Formula	Space group	System	Functional	Result
GeSiO4	Cmmm	+2% biaxial strain in the (001) plane, other dimensions held	PBEsol	softest optical mode frequency at q = 0 (negative if unstable) 187.6 1/cm
As1 Li3	P6_3/mmc	-	MACE-MPA-0 (machine-learned potential)	softest optical mode frequency at q = 0 (negative if unstable) 82.31 1/cm
As1 Mg3 P1	Cmme	-	PET-MAD-S 1.6 (machine-learned potential)	softest optical mode frequency at q = 0 (negative if unstable) -26.53 1/cm
clausthalite (PbSe)	-	+1% equibiaxial strain in (111)	PBEsol	softest optical mode frequency at q = 0 (negative if unstable) 47.18 1/cm
Ge1 N2 Zn1	P3m1	-	PBE	softest optical mode frequency at q = 0 (negative if unstable) 118.3 1/cm
As1 Br1 Cd2	P3m1	+0.5% equibiaxial strain in (0001)	PBEsol	softest optical mode frequency at q = 0 (negative if unstable) 32.17 1/cm
Mn3Fe3Cd2	P-6m2	-	PET-OMat-S (machine-learned potential)	softest optical mode frequency at q = 0 (negative if unstable) 74.35 1/cm
Mg1 O5 Zn4	C2/m	ε_biax = -1.5% in the (001) plane, all other strains zero	PBEsol	softest optical mode frequency at q = 0 (negative if unstable) 127.9 1/cm; ⟨ε∞⟩ 4.814; mean long-wavelength refractive index 2.194
Ba1 O4 V1 Zn1	I4mm	-	CHGNet 0.3.0 (machine-learned potential)	softest optical mode frequency at q = 0 (negative if unstable) 48.89 1/cm
O4 Si1 Ti1	I4_1md	-	MACE-MPA-0+D3(BJ) (machine-learned potential)	softest optical mode frequency at q = 0 (negative if unstable) 153.8 1/cm
Co1 Ni2 Sn6	I4/mmm	-	SevenNet-0 (machine-learned potential)	softest optical mode frequency at q = 0 (negative if unstable) 41.70 1/cm
C2 Si1 Sn1	P3m1	-	r2SCAN	softest optical mode frequency at q = 0 (negative if unstable) 175.8 1/cm; ⟨ε∞⟩ 7.756; mean long-wavelength refractive index 2.785; optical anisotropy Δn (ne − no) 0.142
B2 FeAl	-	+1.2% equibiaxial strain in (001)	PBE	softest optical mode frequency at q = 0 (negative if unstable) 336.2 1/cm
Ag2 Mg1	Fd-3m	with the lattice vectors of MgCu2	rVV10	softest optical mode frequency at q = 0 (negative if unstable) -103.8 1/cm
Bi5 Sb3 Te12	Pm	-	PET-OMAD-S (machine-learned potential)	softest optical mode frequency at q = 0 (negative if unstable) 10.27 1/cm
Al3 Ga2 N6 Y1	P3m1	-	PBEsol	softest optical mode frequency at q = 0 (negative if unstable) 79.76 1/cm
Ge3 N8 Si3	P-6	+2% equibiaxial strain in (0001)	r2SCAN	softest optical mode frequency at q = 0 (negative if unstable) 146.9 1/cm
BaMgCd2O4	P4/mmm	-	MACE-MPA-0 (machine-learned potential)	softest optical mode frequency at q = 0 (negative if unstable) -225.6 1/cm
In6 N5 P1	Cm	-	SevenNet-0 (machine-learned potential)	softest optical mode frequency at q = 0 (negative if unstable) 43.09 1/cm
Hg1 O4 S1	F-43m	-	LDA	softest optical mode frequency at q = 0 (negative if unstable) -158.6 1/cm
Ge3Si5	Pmm2	+3% biaxial strain in the (001) plane	Tersoff (force field)	softest optical mode frequency at q = 0 (negative if unstable) 122.3 1/cm
Nb3Mo3Co7	R3m	-	LDA	softest optical mode frequency at q = 0 (negative if unstable) 95.01 1/cm
Hf1 S3 Se1 Zr1	P3m1	+1.2% equibiaxial strain in (0001)	PBE+D3(BJ)	softest optical mode frequency at q = 0 (negative if unstable) 27.12 1/cm
Cd1 Hg1 S1 Te1	P3m1	-0.5% equibiaxial strain in (0001)	Stillinger-Weber (force field)	softest optical mode frequency at q = 0 (negative if unstable) 55.81 1/cm